Computed values

According to PBEsol, a (11-20) slab of trigonal InBPAs (space group P3m1) (3.7 Å film) has a γ_surf of 0.35 J m-2.
At the PBE level, a (11-20) slab of trigonal PtNi2Si6 (space group P-3m1) (3.9 Å film) shows a DOS within ~0.2 eV of E_F of 0.387 states/eV per atom.
According to PET-OMat-S (machine-learned potential), neutral Se on the S site in rhombohedral ordered PbS0.5Se0.5 (space group R-3m) (28-atom cell, from the pure elements) has a formation energy E_f of -0.01 eV.
According to PBE0@PBE, a (001) slab of PbCl2-type barium chloride (9.4 Å film) has a calculated bandgap energy of 7.26 eV.
According to r²SCAN, cubic NaSrIn3P4 (space group P-43m) has an a of 6.294 Å.
According to PBE, the (010) surface of TiO2 (space group Pnma) (3.8 Å film) has an electron affinity χ of 4.22 eV. Experiment gives TiO2 (phase not stated) an electron affinity of 4.1 eV.
At the PBEsol level, tetragonal Ti2TaCo9 (space group P4/mmm) shows an a of 3.559 Å and a c lattice constant of 10.64 Å.
According to HSE06@PBE, trigonal K2BiAsSnS6 (space group P3) has a calculated bandgap energy of 2.14 eV.
According to PET-OMat-S (machine-learned potential), monoclinic Co8Si2VGe (space group Pm) has an atomic volume of 11.0 Å³/atom.
According to AM05, a thin film exposing the (100) face of RhCo (about 8 Å thick ({0001} on the underlying hexagonal axes), with Ni for the outermost Co) has a DOS within ~0.2 eV of E_F of 1.593 states/eV per atom, a spin polarisation of the electronic states near the Fermi level of -10.24 % and a largest single-site spin moment (m_max) of 1.812 Bohr magnetons.
According to rev-vdW-DF2, a two-dimensional structure of trigonal cobalt(II) iodide (space group P-3m1) (2 layers) has a DOS within ~0.2 eV of E_F of 0.874 states/eV per atom, a spin polarisation of the electronic states near the Fermi level of 98.32 % and a largest single-site spin moment (m_max) of 0.899 Bohr magnetons.
According to MACE-MPA-0 (machine-learned potential), monoclinic Ca10ZnCdO12 (space group C2/m) has an E_form of -2.79 eV per atom.